First-principles data

With r²SCAN, we obtain for a (0001)-oriented surface of Hf$_3$LaN$_4$ (R$\bar{3}$m) a surface energy σ of 1.64 J/m2. With PBEsol+DMFT at 600 K with a fixed double counting, we obtain for NiZr$_5$Sb$_3$ (P6$_3$/mcm) a percentage of magnetic-ion-derived states at the poorer edge of the DMFT gap E$_g$, reported as 0 if E$_g$ is zero or set by a wide band of 0.00 %.